First-principles data

Task: estimate the r2SCAN-D4//PBE0-D3(BJ) result for the gas-phase reaction Hdmpd → CH3C(CH3)CHCCH2 + CH3 (Hdmpd: 2,4-dimethyl-1,3-pentadiene, dmpd: 2,4-dimethylpentadienyl).
Answer: reaction enthalpy at 298 K 318.7 kJ/mol

Task: estimate the r2SCAN-D4//PBE0-D3(BJ) result for the gas-phase reaction Si(NMe2)3(OEt) → SiH(NMe2)3 + MeCHO (remark: not checked against measurements).
Answer: reaction enthalpy at 298 K 183.3 kJ/mol

Q: What does ωB97M-V//ωB97X-D3(BJ) give for the insertion reaction NbCl5 + SiH2 → Nb(SiH2Cl)Cl4 in the gas phase (remark: this method missed its lab check on transition metals' reaction enthalpies)?
A: The reaction enthalpy at 298 K is -227.8 kJ/mol, the Gibbs energy of reaction at 100 °C and 1 bar is -171.1 kJ/mol, the Gibbs energy of reaction at 200 °C and 1 bar is -155.7 kJ/mol, the Gibbs energy of reaction at 300 °C and 1 bar is -140.5 kJ/mol and the Gibbs energy of reaction at 400 °C and 1 bar is -125.3 kJ/mol.

Task: estimate the rev-vdW-DF2//PBE0-D3(BJ) result for the gas-phase reaction AlH2(dmap) → AlH(dmap) + H (dmap: 1-dimethylamino-2-propoxide) (remark: not checked against measurements).
Answer: reaction enthalpy at 298 K 359.5 kJ/mol

Task: estimate the ωB97M(2)//PBE0-D3(BJ) result for the gas-phase reaction InH2Me → InH + CH4 (remark: not checked against measurements).
Answer: reaction enthalpy at 298 K -23.5 kJ/mol

Task: estimate the r2SCAN-D4//PBE0-D3(BJ) result for the gas-phase reaction WBr4 → WBr3 + Br (remark: not checked against measurements).
Answer: reaction enthalpy at 298 K 330.3 kJ/mol

Q: What does r2SCAN-D4//PBE0-D3(BJ) give for the gas-phase reaction Sc(NiPr2)3 → Sc(NHiPr)(NiPr2)2 + propene (remark: not checked against measurements)?
A: The reaction enthalpy at 298 K is 66.6 kJ/mol.

Q: What does ωB97M-V//ωB97X-D3(BJ) give for the exchange reaction RhF6(g) + SiH2Cl2(g) → RhHF5(g) + SiHCl2F(g) (remark: not checked against measurements; a species has a lower, rearranged form)?
A: The reaction enthalpy at 298 K is -218.3 kJ/mol, the Gibbs energy of reaction at 100 °C and 1 bar is -235.2 kJ/mol, the Gibbs energy of reaction at 200 °C and 1 bar is -239.4 kJ/mol, the Gibbs energy of reaction at 300 °C and 1 bar is -243.7 kJ/mol and the Gibbs energy of reaction at 400 °C and 1 bar is -247.8 kJ/mol.

Q: What does ωB97M-V//PBE0-D3(BJ) give for the gas-phase reaction AlH2(NEt2) → AlH3 + EtN=CHMe (remark: not checked against measurements)?
A: The reaction enthalpy at 298 K is 167.5 kJ/mol, the Gibbs energy of reaction at 298 K and 1 bar is 119 kJ/mol, the Gibbs energy of reaction at 500 K and 1 bar is 85 kJ/mol and the Gibbs energy of reaction at 700 K and 1 bar is 52 kJ/mol.

Task: estimate the ωB97M(2)//PBE0-D3(BJ) result for the gas-phase reaction CoF2 + H2 → CoHF + HF (remark: not checked against measurements).
Answer: reaction enthalpy at 298 K 102.5 kJ/mol

Q: What does PBE0-D3(BJ)//ωB97X-D3(BJ) give for WOCl4 + HCOOH → WO(HCOO)Cl3 + HCl (gas-phase protonolysis) (remark: the same calculation in ωB97M-V missed its lab check on transition metals' reaction enthalpies)?
A: The reaction enthalpy at 298 K is 4.1 kJ/mol.

Q: What does PW6B95-D3(BJ)//ωB97X-D3(BJ) give for the gas-phase reaction CH3CH2SH + Si(O)(OSiH3)2 → Si(OH)(OSiH3)2(SCH2CH3) (second reactant: a molecular model of a silanone, which is an Si=O; surface modeled: silica) (remark: not checked against measurements)?
A: The reaction enthalpy at 298 K is -244.8 kJ/mol.

Task: estimate the ωB97M(2)//PBE0-D3(BJ) result for the gas-phase reaction ZnMe(NHEt) → ZnMe(NH2) + C2H4 (remark: not checked against measurements).
Answer: reaction enthalpy at 298 K 62.9 kJ/mol

Q: What does ωB97M-V//PBE0-D3(BJ) give for the gas-phase reaction SiH2Me2 + HF → SiHMe2F + H2?
A: The reaction enthalpy at 298 K is -134.1 kJ/mol, the Gibbs energy of reaction at 298 K and 1 bar is -129 kJ/mol, the Gibbs energy of reaction at 500 K and 1 bar is -126 kJ/mol and the Gibbs energy of reaction at 700 K and 1 bar is -124 kJ/mol.

Task: estimate the CCSD(T)//ωB97X-D3(BJ) result for the exchange reaction MoCl4(g) + AlH(CH3)2(g) → MoHCl3(g) + Al(CH3)2Cl(g) (remark: not checked against measurements).
Answer: reaction enthalpy at 298 K -71.9 kJ/mol

Q: What does ωB97M(2)//PBE0-D3(BJ) give for the gas-phase reaction TeH(NHtBu) → TeH(NH2) + Me2C=CH2 (remark: not checked against measurements)?
A: The reaction enthalpy at 298 K is 75.1 kJ/mol.